Calculated properties

reconstructed OH-terminated amorphous InGaZnO4 after addition of HCl at 5.2 per nm², recoil ejection of H2O from the surface, kick along the outward normal to the group H2O as a whole, which has no covalent bonds to the surface and whose O lies 1.08 Å below the highest atom, 1.16 nm² cell at 0 K, one trajectory after a recoil of 1.122 eV / r2SCAN molecular dynamics (remark: may be off, as the trajectory didn't conserve energy well; a learned potential made the glass) / net rise of the H2O over the first 16.3 fs 0.54 Å / net rise of the H2O over the first 34.3 fs 1.03 Å / net rise of the H2O over the first 55.3 fs 1.52 Å / net rise of the H2O over the first 79.3 fs 2.01 Å / net rise of the H2O over the first 106.3 fs 2.52 Å / net rise of the H2O over the first 134.8 fs 3.01 Å
hexagonal La2O3 (space group P-3m1), Sr on La's site next to Y on La's site, charge 0, spin 1/2, about C1 symmetry, nucleus: O with 1 Y at 2.24 Å, 1 Sr at 2.45 Å, 2 La at 2.45 to 2.68 Å and 1 O at 2.49 Å, 2.49 Å from the atom with the most spin / r2SCAN on HSE06 geometries (remark: a lower, rearranged state exists) / eQV_zz/h at the ¹⁷O nucleus -6.94 MHz / ∫(ρ↑ − ρ↓) dV over the atom's Voronoi cell 0.386 electrons